Simulation summary

Within r²SCAN, L12 Mn3Rh is found to have an electric field gradient Vzz at Mn of 2.93 ×10²¹ V/m², an EFG asymmetry (Mn) of 0.01, an unsigned quadrupole coupling constant (QCC) of Mn of 23.4 MHz, a highest Mn NQR frequency of 7.02 MHz, an electric field gradient Vzz at Rh of -2.04 ×10²¹ V/m² and an EFG asymmetry (Rh) of 0.00.

Within r²SCAN, RuIr2Sn7 in Fmm2 is found to have an electric field gradient Vzz at Ru of -3.79 ×10²¹ V/m², an EFG asymmetry (Ru) of 0.05, an unsigned quadrupole coupling constant (QCC) of Ru of 42.2 MHz and a highest Ru NQR frequency of 12.6 MHz.